Crystal & Symmetry & Theory & HSE06 fully quasi-harmonic mean linear CTE at 300 K [×10⁻⁶ K⁻¹] \\
\hline
β-iron tetraphosphide & - & fully quasi-harmonic phonons in HSE06 (with r²SCAN's k-mesh correction) & 5.9 \\
zinc cyanamide & I$\bar{4}$2d & fully quasi-harmonic phonons in HSE06 (with r²SCAN's k-mesh correction) & 1.5 \\